Computed values

PET-MAD-S 1.6 (machine-learned potential) predicts that TaAgLi2O4 [P-6m2] (remark: without LO-TO splitting) has a top zone-centre optical mode of 730 cm^-1.